DFT (r2SCAN) run on Ni7Al in Fm-3m finished: main component Vzz of the EFG tensor at Al = 0.00 ×10²¹ V/m²
r2SCAN+U run on manganese chromium tungsten oxide (MnCr2WO8) in Cmmm, #65 finished: net magnetic moment μ = 0.00 μB per atom
r2SCAN shifted to the HSE06 gap run on scandium tin fluoride (ScSnF5) in C2/c, #15 finished: refractive index n (λ → ∞) = 1.64, clamped-ion dielectric permittivity ε(∞) = 2.69, n at 589 nm = 1.67, long-wavelength Δn = 0.067, Δn(589 nm) = 0.082, Abbe number = 30
DFT (r2SCAN) run on intermetallic Y3RhAl3Sn2 in P-62m, #189, 119Sn Mössbauer effect finished: Sn isomer shift relative to CaSnO3 or SnO2 = 1.76 mm/s, ΔEQ(Sn) = 1.23 mm/s, main component Vzz of the EFG tensor at Sn = -14.9 ×10²¹ V/m², EFG asymmetry parameter η at the Sn site = 0.00
r2SCAN+rVV10 run on C5H8BrIN2OS in P-1, #2 finished: carbon 2p occupation number per atom = 2.5, occupied C 2p band center relative to the valence band maximum = -5.29 eV, hydrogen 1s occupation number per atom = 0.6, occupied H 1s band center relative to the valence band maximum = -5.28 eV, oxygen 2p occupation number per atom = 4.6, occupied O 2p band center relative to the valence band maximum = -4.07 eV
r2SCAN+rVV10 run on Gd(C2O4)Cl·3H2O in P21/c, #14 finished: ratio of bulk to shear moduli (K/G) = 2.11, longitudinal acoustic velocity = 4.40 km s⁻¹, shear wave velocity = 2.37 km s⁻¹, average speed of sound = 2.64 km s⁻¹, T_Debye = 360 K, minimum lattice thermal conductivity = 1.1 W/mK
r2SCAN+U shifted to the HSE06 gap run on strontium manganese fluoride (SrMnF6) in R-3m, #166 finished: ordinary refractive index at 589 nm = 1.65, RI at 589 nm (along c) = 1.69
DFT (r2SCAN) run on intermetallic LiRhPtGa in F-43m, #216 finished: Re εr at 633 nm wavelength = -4.0, Im(ε) at 633 nm = 20